[r²SCAN] LiSiBO4 (I-4): r2SCAN electronic dielectric constant = 2.60
[r²SCAN+rVV10] Cu2Hg3S4 (P-1): mass density = 7.80 g/cm3, signed distance to the hull of all other phases (positive above) = 41 meV/atom, cohesive energy = 2.73 eV/atom
[HSE06] Y2U2S3 (R-3m): formation energy = -1.73 eV/atom
[r²SCAN+rVV10] NaBiTi2O6 (R-3): magnetization M = 0.00 μB/atom
[r²SCAN] Cs2HgCl4 (I4/mmm): formation energy = -1.68 eV/atom
[r²SCAN] Fe4AlGe3 (R3): bulk elastic modulus = 130 GPa
[r²SCAN] LiNiGa2 (Fm-3m): magnetization M = 0.00 μB/atom
[PBE] LaSbSe (P4/nmm): mass density = 6.63 g/cm3, cohesive energy = 4.71 eV/atom, density of states at the Fermi energy = 0.10 per eV per atom